1. tetragonal Pt4Ni5 (I4/mmm, tetragonal): SevenNet-0 (machine-learned potential) incompressibility 223 GPa
2. tetragonal TiWCo3Al3 (P-4m2, tetragonal), Mn on the W site, 1 in 4: HSE06 (remark: doubtful: it includes the strain energy of another functional's geometry) substitutional energy -0.38 eV
3. orthorhombic SrIr2B2 (Fddd, orthorhombic), neutral Sr vacancy, 30-atom cell, from the pure elements: GAM (remark: doubtful: it includes the strain energy of another functional's geometry) formation enthalpy 1.78 eV
4. tetragonal In4Ga3AlSe8 (P-42m, tetragonal), Hg on the In site, 1 in 8: PBEsol mean density of states in a window of roughly ±0.4 eV centred on EF 0.198 states/eV per atom
5. LaRhGa4Ge2 (P4/mmm): HSE06 calculated electronic band gap 0.00 eV
6. Hf2TaNbC4 (R-3m): PBEsol (remark: doubtful: the average over energy may be far from the value at the Fermi level itself, and can even change the other way) mean density of states in a window of roughly ±0.4 eV centred on EF 0.284 states/eV per atom
7. cubic MgAgSn (F-43m, cubic), (1 1 0) face, 4.6 Å film: PBEsol (remark: doubtful) vacuum work function 4.21 eV
8. rhombohedral Ca3LaNi8 (R3m, rhombohedral), neutral Ni vacancy (site 2 of 4), 36-atom cell: optPBE-vdW mean density of states in a window of roughly ±0.4 eV centred on EF 0.758 states/eV per atom
9. rhombohedral In5N4P (R3m, rhombohedral), (11-20) face, 3.6 Å film: PBEsol surface energy σ 0.84 J/m2
10. trigonal TiMo3Si2C6 (P3m1, trigonal), Nb on the Ti site, 1 in 4: PBEsol substitutional energy 0.75 eV
11. tetragonal Pd3Ni (I4/mmm, tetragonal): PET-OMat-S (machine-learned potential) volume 14.3 A^3/atom
12. rhombohedral RhCo4 (R-3m, rhombohedral), (10-11) face, 6.6 Å film: optB88-vdW vacuum work function 4.40 eV
13. rhombohedral IrCo2NiGa4 (R-3m, rhombohedral), (11-20) face, 6.2 Å film: PBEsol surface energy σ 1.48 J/m2
14. cubic Ti3Pt (Pm-3n, cubic), As on the Ti site, 1 in 24: r2SCAN mean density of states in a window of roughly ±0.4 eV centred on EF 1.076 states/eV per atom
15. triclinic Ag4Zn4Al3GaTe12 (P1, triclinic): PET-OMat-S (machine-learned potential) incompressibility 41 GPa
16. Cs6Li9SBr14 (Cm): HISS calculated gap between the highest occupied and lowest unoccupied levels 3.086 eV, largest atomic spin magnetic moment 0.600 μB
17. tetragonal Pt2CuAl (I4/mmm, tetragonal), (1 0 0) face, 9.9 Å film: HSE06 vacuum work function 4.83 eV
18. Sc2C3N6 (C2/m): MACE-MPA-0 (machine-learned potential) formation energy per atom -0.74 eV per atom
19. monoclinic InAlS2 (C2/m, monoclinic), Cl on the S site (2-fold site), 1 in 16: r2SCAN+SOC mean density of states in a window of roughly ±0.4 eV centred on EF 0.053 states/eV per atom
20. tetragonal Ba2SrHf2O7 (I4/mmm, tetragonal), La on the Ba site, 1 in 4: PBEsol substitutional energy 0.83 eV
21. MgYPt4Al2, (11-20) film, about 9 Å thick (on the ordered crystal's own axes), with Li for the outermost Mg: PBEsol vacuum work function 4.41 eV
22. orthorhombic BaVO3Cl (Pnma, orthorhombic): HSE06 calculated maximum bandgap in the neighbourhood of the Fermi energy 3.838 eV, calculated gap between the highest occupied and lowest unoccupied levels 3.838 eV
23. hexagonal MgCo6P4 (P-6m2, hexagonal), S on the P site (9-fold site), 1 in 12: PET-MAD-S 1.6 (machine-learned potential) substitutional energy 1.40 eV
24. tetragonal SrRuIrGa2 (I-4m2, tetragonal), (1 0 0) face, 6.4 Å film: PET-OMat-S (machine-learned potential) surface energy σ 1.34 J/m2
25. orthorhombic RbUCuS3 (Cmcm, orthorhombic), Cl on the S site (5-fold site), 1 in 18: PBEsol+SOC mean density of states in a window of roughly ±0.4 eV centred on EF 0.862 states/eV per atom, net spin magnetisation per cell 10.82 μB, largest atomic spin magnetic moment 1.828 μB, magnitude of the largest atomic orbital magnetic moment 2.595 μB
26. monoclinic Ca3Mg7Ag4 (C2/m, monoclinic): r2SCAN a-axis length 16.79 Å, b 4.544 Å, unit-cell parameter c 10.56 Å
27. cubic AuIn2 (Fm-3m, cubic), Lu on the In site, 1 in 16: r2SCAN mean density of states in a window of roughly ±0.4 eV centred on EF 0.333 states/eV per atom
28. orthorhombic Si3C2Ge (C222, orthorhombic), neutral C vacancy (site 2 of 3), 24-atom cell, from the pure elements: PET-MAD-S 1.6 (machine-learned potential) formation enthalpy 0.86 eV
29. CsF2, (001) thin film, about 11 Å thick: LDA vacuum work function 7.21 eV
30. trigonal Nb2CSe2 (P-3m1, trigonal), 2D slab, 2 layers: rVV10 vacuum work function 5.20 eV
31. orthorhombic Ca2Pb (Pnma, orthorhombic), (1 0 0) face, 14.7 Å film: r2SCAN E_vac − E_CBM 2.18 eV
32. 1T-ZrTe2, Pb on the Zr site, 25% Pb: HSE12s mean density of states in a window of roughly ±0.4 eV centred on EF 0.452 states/eV per atom